DFT results

VPbO₂ (#166) (spins up-up-down-down) was studied in DFT-r2SCAN (remark: doubtful), where its energy relative to the ferromagnetically initialized solution equals -25.95 meV per V atom.

TiV₃Te₈ (#166) (spins 120° order) was studied in DFT (LDA) (remark: doubtful), where its energy relative to the ferromagnetically initialized solution equals 2.670 meV per V atom.

Within DFT (LDA), VPtSe₂Te₂ (#8) (spins 120° spiral) (remark: doubtful) is found to have an energy relative to the ferromagnetically initialized solution of 11.14 meV per V atom.

rutile vanadium dioxide (spins up-up-down-down) was studied in WC, where its energy relative to the ferromagnetically initialized solution equals 47.67 meV per V atom.

KGeVCl₆ (#5) (spins 90° spiral) was studied in DFT-PBEsol (remark: doubtful), where its energy relative to the ferromagnetically initialized solution equals 81.59 meV per V atom.

Within DFT-r2SCAN, VAu₄ (#87) (spins up-up-down) (remark: doubtful) is found to have an energy relative to the ferromagnetically initialized solution of -83.85 meV per V atom.